First-principles data

We ran r2SCAN+rVV10 with HSE06 band edges on P63/mmc MoS2(0001) on R-3c Ga2O3(0001) and found that its valence band discontinuity ΔE_v (positive if higher in MoS2) is 1.49 eV and its conduction band discontinuity ΔE_c (positive if higher in MoS2) is -1.70 eV.

We ran HSE06 on As replacing Si at the interface between Si(001) and SiO2, dimer interface model (incorporated dose: 1.69x10^14 at/cm2) (remark: energies inside the oxide are probably several eV too high; an idealized interface; this method failed its lab check) and found that its E(Si site, interior of Si) − E(main interface site) is 0.09 eV, its energy at the substitutional site in the second Si atomic layer relative to the main interface site is 0.00 eV and its energy for Si-site substitution in the SiO2 interior with respect to the main interfacial site is 6.35 eV.

We ran r2SCAN+rVV10 on I4/m Ti5Te4(100) on F-43m GaSb(110) and found that its smallest cross-interface atomic separation is 2.73 angstrom and its interface dipole barrier is -0.71 eV.

We ran r2SCAN with HSE06 band edges on Co on InAlAs2(001) (remark: this method failed a lab check: a barrier's change between two contacts on one III–V crystal; this method failed a lab check: a barrier's change between two nitrides or other such compounds on Si or Ge) and found that its n-type barrier height is 0.57 eV and its p-type barrier height is 0.79 eV.

When Ga_Ge substitutional impurity at the NiGe(101)∥Ge(111) interface (incorporated dose: 1.79x10^14 at/cm2) is calculated with r2SCAN (remark: an idealized interface; this method failed its lab check), the E(Ge site, interior of Ge) − E(main interface site) is 0.67 eV, the relative energy ΔE (Ge site, Ge atomic layer 6, main interface site = 0) is 0.62 eV, the dopant energy on the Ge lattice site in the third Ge atomic layer from the interface, relative to the primary interface site is 0.53 eV, the substitutional impurity energy in the first atomic plane of germanium, referenced to the principal interfacial site is 0.35 eV, the energy on the Ge site in the first atomic layer of NiGe relative to the main interface site is 0.00 eV and the energy for Ge-site substitution in the second NiGe atomic layer with respect to the main interfacial site is 0.15 eV.

We ran dielectric-dependent PBE0 on a 4H-SiC channel with an a-Y0.8Ti0.2O1.6 dielectric (remark: a learned potential made the glass) and found that its calculated band-gap energy of the gate insulator is 5.506 eV.

We ran r2SCAN on Ag-doped Au at 600 K and found that its free energy change per solute atom on segregation from the bulk to grain boundaries is -0.072 eV, its segregation energy at the most favorable site is -0.046 eV and its volume increase per atom of solute in solid solution is -0.352 Å^3.

When silicon(100) covered by La5Si3, with interfacial S is calculated with r2SCAN, the interface energy is -0.62 J m-2.

When rhombohedral potassium lutetium sulfide (10-14)/cubic gallium arsenide (110) is calculated with r2SCAN+rVV10, the interfacial work of separation is 0.55 J m-2, the smallest cross-interface atomic separation is 2.42 angstrom and the interface dipole barrier is -1.29 eV.

When cubic niobium(110) on top of orthorhombic phosphorus(010) is calculated with r2SCAN+rVV10 with HSE06 band edges (remark: this method failed a lab check: a barrier's change between two metals on one substrate), the n-type barrier height is -0.06 eV and the p-type barrier height is 0.45 eV.

When rhombohedral barium hexafluorostannate (10-10)/cubic barium telluride (100) is calculated with r2SCAN+rVV10, the interfacial work of separation is 0.37 J m-2, the smallest cross-interface atomic separation is 2.67 angstrom and the interface dipole barrier is 0.05 eV.

We ran r2SCAN+rVV10 on cubic SrPd2(100)/titanium dioxide (112) (I4_1/amd) and found that its smallest cross-interface atomic separation is 2.22 angstrom and its interface dipole barrier is -2.88 eV.

When tetragonal CuMnAs(100)/monoclinic indium niobate (11-1) is calculated with r2SCAN+rVV10 (remark: this method failed a lab check: work of separation), the interfacial work of separation is 1.69 J m-2.

When Sc3CoC4 on InGaP2(110) is calculated with r2SCAN, the interface energy is -0.02 J m-2.

When Ibam SiSe2(110) on I-42m Cu2ZnGeSe4(001) is calculated with r2SCAN+rVV10, the interfacial work of separation is 0.28 J m-2, the smallest cross-interface atomic separation is 2.54 angstrom and the interface dipole barrier is -1.04 eV.

When a 1L-MoS2 channel with an a-Y0.9Ga0.1O1.5 dielectric is calculated with r2SCAN with hybrid band edges (remark: a learned potential made the glass; this method failed its lab check), the CBO (Y0.9Ga0.1O1.5 relative to MoS2) is 3.301 eV and the VBO (hole barrier) is 0.289 eV.